ωB97X predicts that Bi3SbS3 in P2_1/m has a calculated energy band gap of 4.74 eV.

r²SCAN+D3(BJ) predicts that MgRuIn in Amm2 (under biaxial strain of -1.2% in the (001) plane) has an average volume per atom of 16.5 A^3/atom.

AM05 predicts that RbMg4Sb3 in P4/mmm has a minimum optical phonon frequency ω_min at the Γ point (imaginary modes negative) of 37.45 cm⁻¹.

DFT (PBEsol) gives Co2CuIn2 in I4/mmm (-1.2% [100] uniaxial strain) a net magnetization of 0.60 Bohr magnetons per atom.

HSEsol predicts that MgCd2Te3 in Imm2 has a calculated energy band gap of 2.03 eV.

r2SCAN meta-GGA predicts that Ga7As3Bi4 in R3m (at the lattice parameters of Al7As3Bi4) has an avg. NN distance r_NN of 2.579 Å and a mean distance between the gallium site and the 4 closest atoms of 2.630 Å.

DFT (PBEsol) gives MnPt5Sb in P4/mmm an average volume per atom of 16.5 A^3/atom.

DFT (PBEsol) predicts that ordered ScSe0.2S0.8 in R-3m has a minimum optical phonon frequency ω_min at the Γ point (imaginary modes negative) of 95.10 cm⁻¹.